First-principles data

Compound, Space group, Case, Method, Remark, ω_max(Γ) [cm⁻¹]
SnSi₇, #146, at 1.5 GPa, PET-OMat-S (machine-learned potential), without LO-TO splitting, 471
MgCdZnO₃, #156, +1% biaxial strain in the (0001) plane, r2SCAN, without LO-TO splitting, 623
Ta₃VC₄, #221, -, PBEsol, without LO-TO splitting, 665
InGaN₂, #156, at 6 GPa, PBE, without LO-TO splitting, 657